Simulation summary

Within DFT (r2SCAN), Al2C3N6 (C2/m) is found to have a density of 2.49 g/cm3, an energy relative to the most stable decomposition products of 96 meV per atom and a cohesive energy of the solid of 5.84 eV per atom.
C3HfNiSc (P4/nmm) was studied in DFT (r2SCAN), where its density equals 8.04 g/cm3, its energy relative to the most stable decomposition products equals 26 meV per atom, its cohesive energy of the solid equals 6.91 eV per atom and its total density of states (TDOS) at E_F equals 0.24 per eV per atom.
OsPtZr2 (Cmcm) (spin-paired calculation) was studied in DFT (r2SCAN), where its density equals 12.79 g/cm3, its cohesive energy of the solid equals 7.14 eV per atom and its total density of states (TDOS) at E_F equals 0.39 per eV per atom.
Within r2SCAN+rVV10, BaF3O2Ta (P21) is found to have a density of 6.57 g/cm3, an energy relative to the most stable decomposition products of 0 meV per atom and a cohesive energy of the solid of 6.41 eV per atom.
CoO5Sr4 (R-3m) was studied in r2SCAN+U, where its density equals 4.62 g/cm3 and its energy relative to the most stable decomposition products equals 67 meV per atom.
Within r2SCAN+rVV10, BaC2O6Pb (Pm) is found to have a density of 5.67 g/cm3, an energy relative to the most stable decomposition products of 19 meV per atom and a cohesive energy of the solid of 5.78 eV per atom.
V2OF5 (P1) was studied in r2SCAN+U, where its density equals 3.53 g/cm3.
Li7Sn (R-3m) was studied in DFT (PBE), where its density equals 1.87 g/cm3, its cohesive energy of the solid equals 2.02 eV per atom and its total density of states (TDOS) at E_F equals 0.27 per eV per atom.
B2GdRu2 (Fddd) was studied in DFT (r2SCAN), where its density equals 8.78 g/cm3, its energy relative to the most stable decomposition products equals -52 meV per atom, its cohesive energy of the solid equals 6.39 eV per atom and its total density of states (TDOS) at E_F equals 0.31 per eV per atom.
CrB-type ScSi was studied in DFT (r2SCAN), where its density equals 3.35 g/cm3, its energy relative to the most stable decomposition products equals -92 meV per atom, its cohesive energy of the solid equals 5.22 eV per atom and its total density of states (TDOS) at E_F equals 0.49 per eV per atom. Experiment gives it a density of 3.363 g/cm³ (X-ray).
Within DFT (r2SCAN), BCs2InSe5 (Cc) is found to have a density of 4.30 g/cm3, an energy relative to the most stable decomposition products of 52 meV per atom and a cohesive energy of the solid of 3.37 eV per atom.
Lu2Rh17 (R-3m) was studied in DFT (r2SCAN), where its density equals 11.86 g/cm3, its energy relative to the most stable decomposition products equals 122 meV per atom, its cohesive energy of the solid equals 5.45 eV per atom and its total density of states (TDOS) at E_F equals 1.19 per eV per atom.
Within DFT (r2SCAN), Li2MgTiO4 (Pna21) is found to have a density of 2.80 g/cm3 and a cohesive energy of the solid of 5.46 eV per atom.
Ni6O7 (C2/m) was studied in r2SCAN+U, where its density equals 6.20 g/cm3 and its total density of states (TDOS) at E_F equals 0.074 per eV per atom.
BRu3Ta (Pm-3m) was studied in DFT (PBE), where its density equals 12.23 g/cm3, its energy relative to the most stable decomposition products equals 71 meV per atom, its cohesive energy of the solid equals 7.25 eV per atom and its total density of states (TDOS) at E_F equals 0.27 per eV per atom.
Cs2I4Pt (P4/mmm) was studied in r2SCAN+rVV10, where its density equals 4.72 g/cm3, its energy relative to the most stable decomposition products equals 72 meV per atom and its cohesive energy of the solid equals 2.99 eV per atom.
Li4S3Sn (Pmmn) was studied in DFT (r2SCAN), where its density equals 2.73 g/cm3, its energy relative to the most stable decomposition products equals 80 meV per atom and its cohesive energy of the solid equals 3.48 eV per atom.
MnNaS6Sn2 (P312) was studied in DFT (PBE), where its density equals 3.49 g/cm3, its energy relative to the most stable decomposition products equals -9 meV per atom, its cohesive energy of the solid equals 3.57 eV per atom and its total density of states (TDOS) at E_F equals 0.15 per eV per atom.
IO4Ta2Te (Pm) was studied in DFT (r2SCAN), where its density equals 7.11 g/cm3, its energy relative to the most stable decomposition products equals 32 meV per atom and its cohesive energy of the solid equals 6.08 eV per atom.
Co2TcTi (Fm-3m) was studied in DFT (PBE), where its density equals 8.29 g/cm3, its energy relative to the most stable decomposition products equals 164 meV per atom, its cohesive energy of the solid equals 5.67 eV per atom and its total density of states (TDOS) at E_F equals 0.60 per eV per atom.
Within DFT (r2SCAN), CoNiTi4 (P4/mmm) is found to have a density of 5.93 g/cm3, an energy relative to the most stable decomposition products of 9 meV per atom, a cohesive energy of the solid of 4.95 eV per atom and a total density of states (TDOS) at E_F of 0.73 per eV per atom.
Within r2SCAN+U, Ca2CoAlO5 (C2) is found to have a density of 3.87 g/cm3 and an energy relative to the most stable decomposition products of 38 meV per atom.
Lu4O9Y2 (C2/m) was studied in r2SCAN+rVV10, where its density equals 8.68 g/cm3, its energy relative to the most stable decomposition products equals 22 meV per atom and its cohesive energy of the solid equals 7.41 eV per atom.
Within DFT (r2SCAN), In2MgZr (I4/mmm) is found to have a density of 6.51 g/cm3, an energy relative to the most stable decomposition products of 97 meV per atom, a cohesive energy of the solid of 3.33 eV per atom and a total density of states (TDOS) at E_F of 0.49 per eV per atom.